First-principles data

* reaction Ru(CH2CHCHCH2)(PhEt)* → Ru(CH2CHCHCH2)* + PhEt* on Ru(10-15), PhEt: ethylbenzene: r2SCAN+rVV10//rev-vdW-DF2 (remark: the same calculation in rev-vdW-DF2 missed its lab check; the path may rise further; only an estimate, as no saddle converged) activation barrier from the adsorbed reactant 0.12 eV, energy of the transition state relative to the gas-phase reactant -4.96 eV
* scission of surface-bound Al(CH3)3Br into surface-bound Al(CH3)2Br and CH3 on Mo(110): r2SCAN+rVV10//rev-vdW-DF2 (remark: the same calculation in rev-vdW-DF2 missed its lab check; an adsorbate has partly split; a pose with a barely broken bond is lower; the path may rise further; only an estimate, as no saddle converged; a reactant or product has no intact minimum; further bonds break past the saddle) activation barrier from the adsorbed reactant 0.13 eV
* scission of surface-bound CH3N(C)CH into surface-bound CH3NC and CH on Rh(111): rev-vdW-DF2 (remark: this method missed its lab check) activation barrier from the adsorbed reactant 0.55 eV
* CH3C(CH)OH* → CH3C(C)OH* + H* on Ir(211): r2SCAN+rVV10//rev-vdW-DF2 (remark: the same calculation in rev-vdW-DF2 missed its lab check) activation barrier from the adsorbed reactant 0.68 eV
* CH2C(C)CH2* → CH2CCH2* + C* on Al-terminated θ-CuAl2(001): rev-vdW-DF2 (remark: this method missed its lab check; the surface itself rearranges; the saddle has no imaginary mode on a rigid slab; a much lower path may exist) activation barrier from the adsorbed reactant 1.79 eV